DFT results

Formula  Space group  Case  Method  Remark  Result
TiCaP2O8  No. 12  -  Hartree-Fock  -  calculated widest gap near the Fermi level 13.62 eV; calculated gap between filled and empty levels 13.62 eV
tantalum disilicide  No. 153  ruthenium-for-silicon substitution, 1 out of 18  PET-MAD-S 1.6 (machine-learned potential)  -  substitution energy 1.11 eV
Ni6Pt5Co  No. 71  (001) facet, 11.2-Å-thick slab  DFT-r2SCAN  -  work function 5.20 eV
Sn2AuLi2  No. 141  (001) facet, 9.8-Å-thick slab  r2SCAN+SOC  doubtful: it includes the strain energy of another functional's geometry  surface energy 0.97 J/m²